| Formula | Symmetry | System | Theory | Remark | WF shift vs. the pristine surface [eV] |
|---|---|---|---|---|---|
| cubic Cu (copper) | Fm3̄m | solute element Ge at the (111)-oriented free surface, Ge substituting for a mid-terrace surface Cu atom on unreconstructed vicinal (332), close-packed B-type steps (triangular microfacet), terrace width 11.7 Å, one Ge per 7.6 Å of step | PBEsol | converged only to about 0.04 eV | 0.01 |
| TiN | Fm-3m | adsorbed atomic O on the (100) surface, unreconstructed, with the step along [010], on the vicinal (501) surface with terraces 10.5 Å wide, one O per 8.4 Å of step, with O at the step, bonded to 1 Ti of the step's foot and 1 Ti of the step's edge | PBEsol | converged only to about 0.04 eV | 0.44 |